DFT results

When an O atom (bonded to 1 In, 1 Ga and 2 Zn; 3.14 Å from the defect) at an O vacancy (charge 0; the missing O was bonded to 1 Ga and 2 Zn; nearest metals Zn at 1.5 Å, Ga at 1.7 Å, Zn at 1.9 Å, Zn at 3.2 Å and Zn at 3.5 Å) in a-InGaZnO₄ model prepared by cooling at 3 K/ps is calculated with HSE06 on r²SCAN geometries (remark: such values missed their lab check; a learned potential made the glass), the ¹⁷O quadrupolar coupling constant C_Q is -3.24 MHz.